Relaxed structures from a DFT study of a free-standing (101) film of 6 cation layers cut from anatase (I41/amd) TiO2; 2×1 cell, bare, doped with 1 Hf for Ti per 39 Å² cell

They can include metastable forms, forms that only their symmetry keeps from distorting, and reference structures, such as a clean host or a free molecule. Many lattices were held, and may come from another functional. Learned potentials proposed many of the starting structures, and made any amorphous part.

A film (1 Hf, 48 O and 23 Ti atoms), relaxed in r2SCAN+rVV10:
72
Lattice="7.5494 0 0 1.8873 5.1251 0 0 0 34" pbc="T T F"
O 3.777 3.164 7.02
O 7.551 3.164 7.02
O 3.776 0.15 7.671
O 7.551 0.15 7.671
Ti 3.776 4.763 7.885
Ti 7.551 4.763 7.885
O 1.889 1.601 8.424
O 5.664 1.601 8.424
Ti 3.776 1.985 8.435
Ti 7.551 1.986 8.435
O 3.776 3.825 9.39
O 7.551 3.825 9.391
O 3.776 1.578 10.476
O 7.55 1.578 10.477
Ti 3.774 3.327 11.32
Ti 7.55 3.326 11.322
O 1.888 3.732 11.402
O 5.662 3.732 11.401
O 1.888 0.101 11.95
O 5.663 0.101 11.951
Ti 3.776 0.471 12.038
Ti 7.55 0.472 12.039
O 3.775 2.284 12.86
O 7.549 2.283 12.861
O 3.774 0.093 13.993
O 7.55 0.092 13.995
Ti 3.773 1.894 14.783
Ti 7.55 1.89 14.789
O 1.887 2.28 14.895
O 5.662 2.28 14.894
O 3.774 3.762 15.458
O 7.549 3.763 15.456
Ti 1.887 4.14 15.572
Ti 5.662 4.137 15.568
O 3.773 0.834 16.352
O 7.549 0.833 16.355
O 1.884 3.776 17.504
O 5.664 3.777 17.497
Ti 3.769 0.473 18.27
Ti 7.552 0.467 18.287
O 5.66 0.849 18.394
O 1.886 0.851 18.394
O 3.771 2.33 18.957
O 7.55 2.328 18.97
Ti 1.886 2.719 19.084
Ti 5.661 2.705 19.07
O 1.894 4.525 19.858
O 5.651 4.524 19.851
O 1.896 2.345 21.016
O 5.652 2.334 20.99
Ti 1.893 4.169 21.822
Ti 5.653 4.18 21.773
O 3.776 4.555 21.913
O 7.546 4.558 21.872
O 3.771 0.901 22.495
O 7.551 0.905 22.489
Ti 5.662 1.29 22.549
Ti 1.885 1.327 22.587
O 5.679 3.075 23.332
O 1.868 3.1 23.376
O 5.666 0.816 24.515
O 1.882 0.919 24.541
Hf 5.653 2.759 25.406
O 3.706 3.241 25.395
Ti 1.893 2.776 25.462
O 7.615 3.183 25.464
Ti 1.87 0.028 26.088
Ti 7.57 5.097 26.113
O 1.903 4.612 26.335
O 5.643 4.64 26.32
O 1.901 1.645 26.906
O 5.659 1.512 26.98

A film (1 Hf, 48 O and 23 Ti atoms), relaxed in r2SCAN+rVV10:
72
Lattice="7.5494 0 0 1.8873 5.1251 0 0 0 33.9" pbc="T T F"
O 3.751 3.191 7.003
O 7.526 3.192 7.003
O 3.752 0.176 7.654
O 7.526 0.176 7.654
Ti 3.751 4.789 7.868
Ti 7.526 4.79 7.869
O 1.864 1.628 8.406
O 5.639 1.628 8.406
Ti 3.751 2.012 8.418
Ti 7.526 2.012 8.417
O 3.752 3.851 9.373
O 7.527 3.851 9.373
O 3.752 1.604 10.458
O 7.526 1.604 10.457
Ti 3.752 3.353 11.304
Ti 7.526 3.354 11.304
O 1.865 3.758 11.382
O 5.639 3.758 11.382
O 1.865 0.127 11.932
O 5.64 0.127 11.933
Ti 3.751 0.499 12.019
Ti 7.527 0.499 12.017
O 3.753 2.308 12.842
O 7.528 2.308 12.842
O 3.754 0.117 13.974
O 7.529 0.117 13.974
Ti 3.754 1.914 14.771
Ti 7.528 1.916 14.771
O 1.867 2.303 14.875
O 5.642 2.303 14.875
O 3.755 3.786 15.438
O 7.53 3.786 15.437
Ti 1.868 4.165 15.543
Ti 5.642 4.164 15.548
O 3.756 0.854 16.336
O 7.53 0.855 16.336
O 1.868 3.795 17.477
O 5.644 3.794 17.479
Ti 3.759 0.482 18.267
Ti 7.531 0.485 18.268
O 1.87 0.863 18.375
O 5.645 0.863 18.377
O 3.757 2.346 18.942
O 7.532 2.344 18.942
Ti 1.87 2.732 19.039
Ti 5.643 2.731 19.053
O 1.87 4.532 19.84
O 5.648 4.535 19.837
O 1.872 2.341 20.97
O 5.647 2.346 20.979
Ti 1.871 4.158 21.791
Ti 5.653 4.16 21.793
O 3.759 4.532 21.878
O 7.538 4.542 21.884
O 7.535 0.894 22.442
O 3.762 0.9 22.454
Ti 1.874 1.301 22.505
Ti 5.651 1.309 22.538
O 5.662 3.08 23.345
O 1.862 3.045 23.351
O 1.856 0.785 24.458
O 5.666 0.859 24.48
O 3.749 3.034 25.314
Ti 1.891 2.596 25.376
Ti 5.627 2.661 25.391
O 7.553 3.014 25.381
Ti 3.751 4.97 25.978
Hf 7.551 4.978 26.12
O 1.947 4.401 26.332
O 5.583 4.46 26.275
O 1.885 1.46 26.821
O 5.633 1.668 26.897

A film (1 Hf, 48 O and 23 Ti atoms), relaxed in r2SCAN+rVV10:
72
Lattice="7.5494 0 0 1.8873 5.1251 0 0 0 33.9" pbc="T T F"
O 3.783 3.144 6.984
O 7.558 3.144 6.982
O 3.783 0.131 7.633
O 7.558 0.131 7.633
Ti 3.783 4.744 7.848
Ti 7.557 4.744 7.845
O 1.896 1.582 8.388
O 5.67 1.582 8.387
Ti 3.783 1.966 8.399
Ti 7.558 1.965 8.398
O 3.784 3.806 9.354
O 7.557 3.807 9.352
O 3.784 1.558 10.442
O 7.558 1.559 10.438
Ti 3.785 3.306 11.285
Ti 7.557 3.308 11.279
O 1.896 3.713 11.364
O 5.671 3.713 11.365
O 1.896 0.082 11.914
O 5.67 0.082 11.914
Ti 7.558 0.45 12.002
Ti 3.783 0.454 12.006
O 3.785 2.264 12.826
O 7.556 2.266 12.821
O 3.781 0.075 13.965
O 7.559 0.076 13.954
Ti 7.553 1.879 14.737
Ti 3.787 1.874 14.756
O 1.895 2.264 14.855
O 5.67 2.267 14.86
O 3.785 3.746 15.43
O 7.554 3.746 15.419
Ti 1.895 4.114 15.531
Ti 5.67 4.129 15.548
O 3.79 0.821 16.323
O 7.548 0.818 16.309
O 1.887 3.756 17.453
O 5.677 3.773 17.491
Ti 7.548 0.476 18.214
Ti 3.789 0.468 18.264
O 1.893 0.857 18.334
O 5.67 0.86 18.372
O 3.786 2.328 18.956
O 7.552 2.322 18.954
Ti 1.894 2.693 19.036
Ti 5.669 2.731 19.082
O 1.902 4.517 19.774
O 5.659 4.548 19.846
O 1.894 2.283 20.986
O 5.669 2.401 21.025
Hf 1.884 4.202 21.803
Ti 5.674 4.214 21.83
O 3.845 4.618 21.929
O 7.487 4.651 21.909
O 3.787 0.986 22.545
O 7.548 1.021 22.549
Ti 1.918 1.348 22.622
Ti 5.654 1.414 22.619
O 5.66 3.132 23.431
O 1.907 3.04 23.487
O 1.89 0.78 24.544
O 5.667 0.839 24.537
Ti 1.891 2.641 25.501
Ti 5.669 2.656 25.509
O 3.782 3.025 25.526
O 7.553 3.04 25.495
Ti 7.556 5.003 26.034
Ti 3.778 4.99 26.054
O 1.886 4.478 26.26
O 5.674 4.491 26.267
O 1.88 1.464 26.918
O 5.681 1.473 26.912

A film (1 Hf, 48 O and 23 Ti atoms), relaxed in r2SCAN+rVV10:
72
Lattice="7.5494 0 0 1.8873 5.1251 0 0 0 34" pbc="T T F"
O 3.783 3.186 7.021
O 7.558 3.186 7.02
O 3.783 0.171 7.672
O 7.558 0.17 7.673
Ti 3.783 4.784 7.888
Ti 7.557 4.784 7.887
O 1.895 1.623 8.425
O 5.67 1.623 8.424
Ti 3.783 2.007 8.435
Ti 7.558 2.007 8.435
O 3.783 3.845 9.392
O 7.556 3.845 9.391
O 3.781 1.597 10.477
O 7.556 1.598 10.475
Ti 3.78 3.347 11.324
Ti 7.555 3.346 11.323
O 1.893 3.751 11.401
O 5.668 3.751 11.402
O 5.668 0.12 11.95
O 1.894 0.12 11.95
Ti 3.782 0.493 12.034
Ti 7.556 0.493 12.035
O 3.779 2.299 12.863
O 7.555 2.301 12.86
O 3.779 0.107 13.993
O 7.554 0.108 13.99
Ti 3.777 1.905 14.792
Ti 7.554 1.905 14.791
O 1.892 2.293 14.894
O 5.665 2.292 14.894
O 3.778 3.777 15.453
O 7.553 3.777 15.457
Ti 1.891 4.158 15.561
Ti 5.666 4.154 15.558
O 7.552 0.845 16.349
O 3.778 0.838 16.358
O 1.896 3.787 17.493
O 5.657 3.772 17.497
Ti 3.772 0.461 18.289
Ti 7.553 0.471 18.292
O 5.659 0.841 18.392
O 1.893 0.853 18.394
O 3.776 2.325 18.963
O 7.55 2.336 18.953
Ti 1.891 2.729 19.06
Ti 5.661 2.709 19.054
O 1.893 4.54 19.853
O 5.66 4.492 19.864
O 5.66 2.264 21.01
O 1.884 2.354 20.975
Ti 5.675 4.044 21.802
Ti 1.862 4.094 21.818
O 3.783 4.405 21.891
O 7.542 4.429 21.88
O 3.84 0.764 22.533
O 7.486 0.807 22.498
Hf 1.895 1.238 22.636
Ti 5.657 1.238 22.579
O 5.662 2.984 23.416
O 1.886 3.122 23.473
O 5.676 0.778 24.542
O 1.87 0.813 24.645
Ti 5.658 2.646 25.463
Ti 1.891 2.679 25.54
O 7.548 3.04 25.515
O 3.774 3.052 25.517
Ti 7.543 5.001 26.064
Ti 3.78 5.01 26.158
O 1.887 4.486 26.34
O 5.661 4.483 26.286
O 5.648 1.491 26.898
O 1.902 1.504 26.98

A film (1 Hf, 48 O and 23 Ti atoms), relaxed in r2SCAN+rVV10:
72
Lattice="7.5494 0 0 1.8873 5.1251 0 0 0 33.9" pbc="T T F"
O 3.765 3.146 6.98
O 7.538 3.145 6.986
O 3.765 0.133 7.63
O 7.539 0.133 7.631
Ti 3.764 4.746 7.839
Ti 7.541 4.746 7.848
O 1.877 1.584 8.386
O 5.653 1.584 8.389
Ti 3.764 1.966 8.397
Ti 7.539 1.969 8.402
O 3.763 3.812 9.348
O 7.543 3.809 9.354
O 3.766 1.565 10.433
O 7.539 1.564 10.449
Ti 3.761 3.317 11.267
Ti 7.545 3.313 11.288
O 1.878 3.725 11.365
O 5.652 3.72 11.359
O 1.875 0.088 11.912
O 5.656 0.089 11.923
Ti 3.765 0.45 12.001
Ti 7.541 0.466 12.018
O 3.756 2.275 12.812
O 7.551 2.277 12.83
O 3.758 0.08 13.942
O 7.549 0.098 13.989
Ti 3.759 1.909 14.714
Ti 7.55 1.9 14.768
O 5.654 2.298 14.827
O 1.881 2.301 14.874
O 3.762 3.765 15.449
O 7.547 3.771 15.453
Ti 5.654 4.127 15.532
Ti 1.879 4.165 15.583
O 3.782 0.837 16.262
O 7.529 0.87 16.347
O 5.654 3.731 17.486
O 1.883 3.851 17.532
Hf 3.761 0.53 18.277
Ti 7.55 0.537 18.307
O 5.721 0.947 18.438
O 1.814 0.984 18.407
O 7.549 2.439 19.052
O 3.762 2.467 19.056
Ti 1.869 2.843 19.151
Ti 5.682 2.783 19.151
O 1.88 4.605 19.918
O 5.665 4.523 19.965
O 5.654 2.33 21.08
O 1.882 2.377 21.071
Ti 5.654 4.149 21.908
Ti 1.883 4.167 21.906
O 3.769 4.539 21.977
O 7.545 4.528 21.992
O 3.766 0.895 22.537
O 7.548 0.907 22.538
Ti 1.885 1.315 22.606
Ti 5.655 1.301 22.614
O 5.651 3.049 23.465
O 1.888 3.065 23.458
O 1.881 0.813 24.54
O 5.656 0.803 24.551
Ti 1.881 2.646 25.503
Ti 5.656 2.643 25.506
O 3.769 3.03 25.512
O 7.543 3.029 25.512
Ti 3.769 4.993 26.043
Ti 7.543 4.992 26.054
O 1.882 4.482 26.265
O 5.654 4.481 26.265
O 1.882 1.465 26.914
O 5.655 1.466 26.92

A film (1 Hf, 48 O and 23 Ti atoms), relaxed in r2SCAN+rVV10:
72
Lattice="7.5494 0 0 1.8873 5.1251 0 0 0 33.9" pbc="T T F"
O 3.775 3.184 6.981
O 7.551 3.184 6.978
O 3.775 0.169 7.631
O 7.551 0.169 7.631
Ti 3.776 4.782 7.848
Ti 7.55 4.782 7.844
O 1.888 1.62 8.384
O 5.663 1.621 8.382
Ti 3.776 2.005 8.394
Ti 7.55 2.005 8.392
O 7.55 3.844 9.349
O 3.776 3.842 9.352
O 3.776 1.595 10.437
O 7.55 1.596 10.432
Ti 3.774 3.344 11.285
Ti 7.55 3.347 11.281
O 5.662 3.75 11.361
O 1.889 3.751 11.36
O 1.888 0.119 11.908
O 5.663 0.119 11.911
Ti 3.776 0.491 11.993
Ti 7.551 0.495 11.991
O 3.775 2.295 12.824
O 7.55 2.302 12.815
O 7.556 0.114 13.947
O 3.769 0.099 13.954
Ti 3.774 1.896 14.754
Ti 7.553 1.911 14.751
O 1.893 2.299 14.852
O 5.659 2.288 14.851
O 3.776 3.772 15.421
O 7.549 3.782 15.409
Ti 5.66 4.147 15.519
Ti 1.891 4.168 15.514
O 3.776 0.82 16.32
O 7.553 0.866 16.308
O 1.881 3.809 17.436
O 5.663 3.726 17.48
Ti 3.789 0.38 18.24
Ti 7.525 0.436 18.245
O 1.896 0.747 18.341
O 5.657 0.773 18.343
O 3.843 2.227 18.993
O 7.486 2.267 18.956
Hf 1.897 2.689 19.118
Ti 5.658 2.684 19.084
O 5.661 4.479 19.866
O 1.891 4.604 19.915
O 5.681 2.328 21.039
O 1.868 2.364 21.129
Ti 5.663 4.157 21.835
Ti 1.887 4.191 21.894
O 3.779 4.547 21.953
O 7.546 4.542 21.951
O 3.774 0.899 22.507
O 7.551 0.9 22.569
Ti 5.655 1.319 22.593
Ti 1.896 1.308 22.654
O 5.652 3.069 23.42
O 1.898 3.083 23.474
O 5.642 0.834 24.536
O 1.907 0.831 24.559
Ti 1.889 2.691 25.499
Ti 5.66 2.676 25.479
O 3.777 3.067 25.514
O 7.546 3.067 25.492
Ti 7.543 5.027 26.044
Ti 3.78 5.03 26.073
O 1.886 4.516 26.267
O 5.663 4.512 26.271
O 1.881 1.508 26.922
O 5.667 1.507 26.9
